Q: What does HSE06 give for tetragonal CsHTe (space group P4/nmm, No. 129)?
A: The computed bandgap energy is 2.38 eV.

Q: What does r2SCAN+rVV10 give for tetragonal ZnSbBr4 (space group P-42c, No. 112)?
A: The crystallographic density D_x is 4.49 g/cm^3, the decomposition energy (negative if stable) is 49 meV per atom, the cohesive energy E_c is 2.49 eV/atom and the N(E_F) is 0.05 per eV per atom.